We ran DFT-PBEsol on BaY4In5 (P4/mmm) (remark: without LO-TO splitting) and found that its top optical phonon is 155 cm-1.
We ran MACE-MPA-0 (machine-learned potential) on CoWGe (P-62m, #189) (remark: without LO-TO splitting) and found that its top optical phonon is 285 cm-1.
When Ca3CuIn3Si2 (P-62m) is calculated with DFT-PBEsol (remark: without LO-TO splitting), the top optical phonon is 262 cm-1.
We ran PET-OMat-S (machine-learned potential) on MnCu2SiS4 (I-42m, #121) (remark: without LO-TO splitting) and found that its top optical phonon is 476 cm-1.